DFT results

* CuSO4·3H2O [Cc]: DFT-r2SCAN mass per unit volume 2.69 g/cm3, decomposition energy (negative if stable) -2 meV/atom, cohesive energy (E_coh) 3.85 eV/atom; vs lab value: density = 2.68 g/cm³ (bonattite)
* Rh2Pd3Bi4 [Amm2, orthorhombic]: r2SCAN+rVV10 mass per unit volume 12.25 g/cm3, decomposition energy (negative if stable) 27 meV/atom, cohesive energy (E_coh) 4.13 eV/atom, N(EF) 0.54 per eV per atom
* MnScThO5 [C2/m, monoclinic]: r2SCAN+U mass per unit volume 6.70 g/cm3, decomposition energy (negative if stable) 64 meV/atom
* CdAl2GeP4 [I-4]: DFT-r2SCAN mass per unit volume 3.52 g/cm3, decomposition energy (negative if stable) 29 meV/atom, cohesive energy (E_coh) 3.64 eV/atom
* KFe4O8 [I4/m, tetragonal]: DFT-r2SCAN mass per unit volume 4.62 g/cm3, decomposition energy (negative if stable) 25 meV/atom, cohesive energy (E_coh) 4.79 eV/atom, N(EF) 0.45 per eV per atom
* LaRuSiO5 [R-3m, rhombohedral]: DFT-r2SCAN mass per unit volume 6.10 g/cm3, decomposition energy (negative if stable) 281 meV/atom, cohesive energy (E_coh) 6.09 eV/atom, N(EF) 0.18 per eV per atom
* Zr2O [Amm2, orthorhombic], no spin: DFT-r2SCAN mass per unit volume 6.64 g/cm3, cohesive energy (E_coh) 6.70 eV/atom, N(EF) 0.383 per eV per atom
* Co3AsP [Pmm2, orthorhombic]: r2SCAN+rVV10 mass per unit volume 7.84 g/cm3, decomposition energy (negative if stable) 148 meV/atom, cohesive energy (E_coh) 4.54 eV/atom, N(EF) 0.56 per eV per atom